Computed values

crystal, system, functional, remark, result
pristine AlN(10-10), "ordered monolayer of the carboxylic acid C13H10O2 (R-COOH → RCOO* + H*, R = biphenyl-4-yl, H* on a surface anion), 2.59 molecules per nm², 2 per cell", BEEF-vdW on rev-vdW-DF2 geometries, this kind of calculation missed its lab check; such changes were mostly too negative, "change in work function on coating (the step in the vacuum level, with no band bending) -1.41 eV"
clean rutile TiO2(110), "ordered monolayer of the amine C12H27N (R-NH2 → RNH2*, R = dodecyl), 5.23 molecules per nm², 2 per cell", rev-vdW-DF2, this kind of calculation missed its lab check; sensitive to the slab's thickness; such changes were mostly too negative; not every molecule is bonded to the surface, "change in work function on coating (the step in the vacuum level, with no band bending) -1.78 eV"
clean Co(0001), "ordered monolayer of the thiol C6H5F9S (R-SH → RS* + ½ H2, R = 1H,1H,2H,2H-perfluorohexyl), 2.72 molecules per nm², 1 per cell", BEEF-vdW on rev-vdW-DF2 geometries, this kind of calculation missed its lab check; such changes were mostly too negative, change in work function on coating -0.67 eV
clean θ-TaN(0001) (Ta-terminated), "ordered monolayer of the phosphonic acid C10H6F17O3P (R-PO(OH)2 → RPO3H* + ½ H2, R = 1H,1H,2H,2H-perfluorodecyl), 2.69 molecules per nm², 1 per cell", rev-vdW-DF2, "this kind of calculation missed its lab check; such changes were mostly too negative; a packing that reacted further is lower, so the layer may not last", change in work function on coating -1.87 eV
clean Ti(0001), "ordered monolayer of the phosphonic acid C12H27O3P (R-PO(OH)2 → RPO3H* + ½ H2, R = dodecyl), 4.49 molecules per nm², 1 per cell", optB88-vdW on rev-vdW-DF2 geometries, "this kind of calculation missed its lab check; r2SCAN+rVV10's magnetism here may be an artefact; such changes were mostly too negative; noisy by about 0.05 eV; without spin, though the layer may be magnetic", change in work function on coating -2.13 eV
clean wurtzite ZnO(10-10), "ordered monolayer of the carboxylic acid C12H24O3 (R-COOH → RCOO* + H*, R = 11-hydroxyundecyl, H* on a surface anion), 3.98 molecules per nm², 2 per cell", optB88-vdW on rev-vdW-DF2 geometries, this kind of calculation missed its lab check; such changes were mostly too negative, "change in work function on coating (the step in the vacuum level, with no band bending) -1.25 eV"
pristine m-HfO2(001), "ordered monolayer of the alcohol C10H5F17O (R-OH → RO* + H*, R = 1H,1H,2H,2H-perfluorodecyl, H* on a surface anion), 3.79 molecules per nm², 1 per cell", optB88-vdW on rev-vdW-DF2 geometries, this kind of calculation missed its lab check; such changes were mostly too negative; the surface may rebuild to a lower form, "change in work function on coating (the step in the vacuum level, with no band bending) 0.52 eV"
clean Ta(110), "ordered monolayer of the thiol C11H24S (R-SH → RS* + ½ H2, R = undecyl), 5.21 molecules per nm², 2 per cell", BEEF-vdW on rev-vdW-DF2 geometries, this kind of calculation missed its lab check; such changes were mostly too negative, change in work function on coating -2.42 eV
clean Pt(111), "ordered monolayer of the phosphonic acid C12H27O3P (R-PO(OH)2 → RPO3H* + ½ H2, R = dodecyl), 4.28 molecules per nm², 2 per cell", optB88-vdW on rev-vdW-DF2 geometries, this kind of calculation missed its lab check; such changes were mostly too negative; noisy by about 0.05 eV, change in work function on coating -2.14 eV
clean β-Ga2O3 (010) surface, "ordered monolayer of the amine C4H11N (R-NH2 → RNH2*, R = butyl), 2.91 molecules per nm², 2 per cell", optB88-vdW on rev-vdW-DF2 geometries, this kind of calculation missed its lab check; such changes were mostly too negative; includes a rearrangement of the surface, "change in work function on coating (the step in the vacuum level, with no band bending) -1.74 eV"
pristine m-WO3(001), "ordered monolayer of the carboxylic acid C7HF5O2 (R-COOH → RCOO* + H*, R = pentafluorophenyl, H* on a surface anion), 3.69 molecules per nm², 2 per cell", optB88-vdW on rev-vdW-DF2 geometries, "this kind of calculation missed its lab check; such changes were mostly too negative; protons moved, so the layer isn't quite the equation's product", "change in work function on coating (the step in the vacuum level, with no band bending) -0.99 eV"
pristine TiN(100), "ordered monolayer of the alkyne C8H6 (R-C≡CH → RCC* + ½ H2, R = phenyl), 3.74 molecules per nm², 1 per cell", r2SCAN+rVV10 on rev-vdW-DF2 geometries, this kind of calculation missed its lab check; such changes were mostly too negative, change in work function on coating 1.19 eV
clean Ir(111), "ordered monolayer of the carboxylic acid C3H6O2 (R-COOH → RCOO* + ½ H2, R = ethyl), 3.93 molecules per nm², 1 per cell", optB88-vdW on rev-vdW-DF2 geometries, this kind of calculation missed its lab check; such changes were mostly too negative; noisy by about 0.05 eV, change in work function on coating -1.98 eV
"Ge(111), with one H on each top Ge atom", "ordered monolayer of the alkyne C6H10 (Ge-H* + R-C≡CH → Ge-CH=CHR*, R = butyl), 3.61 molecules per nm², 1 per cell", BEEF-vdW on rev-vdW-DF2 geometries, this kind of calculation missed its lab check; such changes were mostly too negative, "change in work function on coating (the step in the vacuum level, with no band bending) -0.86 eV"
"bare CoSi2(111), ending in a Si-Co-Si trilayer", "ordered monolayer of the amine C12H27N (R-NH2 → RNH2*, R = dodecyl), 4.1 molecules per nm², 2 per cell", optB88-vdW on rev-vdW-DF2 geometries, this kind of calculation missed its lab check; such changes were mostly too negative; noisy by about 0.05 eV; not every molecule is bonded to the surface, change in work function on coating -2.40 eV
pristine RuAl(110), "ordered monolayer of the carboxylic acid C3H6O2 (R-COOH → RCOO* + ½ H2, R = ethyl), 5.32 molecules per nm², 2 per cell", r2SCAN+rVV10 on rev-vdW-DF2 geometries, this kind of calculation missed its lab check; r2SCAN+rVV10's magnetism here may be an artefact; such changes were mostly too negative, change in work function on coating -1.55 eV